crystal  space group  system  functional  remark  effective mass of electrons [m₀]
lithium indium aluminum sulfide Li2InAlS4  I-4, #82  -  PBEsol  -  0.36
Sc3C2Cl  P-3m1, #164  -  AM05  -  0.32
rock-salt SrTe  -  -  PBE  -  0.35
SnGeS4  P2/m, #10  -  LDA  doubtful  0.46
SnSi2Ge3  Cc  -1.5% biaxial strain in the (001) plane  r²SCAN+rVV10  -  0.29
AlBP2  Pm  +1% uniaxial strain along [001], other dimensions held  PBE  -  0.37
LuSH  P4/nmm, #129  in the LaSH lattice  PBE  -  0.44
HfGe3O8  P2/m, #10  in the HfTi3O8 lattice  PBE  -  0.20
barium bismuth tantalum oxide Ba2BiTaO6  Fm-3m, #225  -  r2SCAN  -  0.79
w-BN  P63mc  -1.5% uniaxial strain along [0001]  PBEsol+D3(BJ)  -  0.40
yttrium aluminum nitride YAlN2  P3m1, #156  -  PBE  -  0.25
Ba3ZrTi2O9  P-3m1  -  PBE  -  0.61
indium scandium aluminum nitride InScAl2N4  P3m1, #156  -  PBE  -  0.27
CuAu-I AlGaAs2  -  -  LDA  doubtful  0.14
WMo3Se4Te4  Pm, #6  -  rev-vdW-DF2  -  0.55
thallium rhenium sulfide TlReS4  I41/amd, #141  -  PBE  -  0.75